Calculated properties

We ran PBEsol on Rh<sub>3</sub>PtCu<sub>4</sub> (space group P2/m, no. 10) (at 4 gigapascals) and found that its V/N is 12.6 Å^3/atom.
When wolframite-type ScTaO4 (space group P2/c) (-2.4% uniaxial strain along [010]) is calculated with HSE06, the V/N is 11.6 Å^3/atom.
We ran r2SCAN on CaPt<sub>6</sub>B<sub>2</sub> (space group P6/mmm, no. 191) (at 3 gigapascals) and found that its V/N is 16.1 Å^3/atom.
When PbMgSSe (space group R3m, no. 160) (R3m configuration, 50% heteroatomic pairs) is calculated with PBEsol, the V/N is 22.9 Å^3/atom.